{"compound": "TaTiW2", "space_group": "P2/m", "method": "GGA-PBEsol", "bulk modulus B [GPa]": 235}
{"compound": "Rb4HI3", "space_group": "Cmmm", "method": "MACE-MPA-0 (machine-learned potential)", "bulk modulus B [GPa]": 11}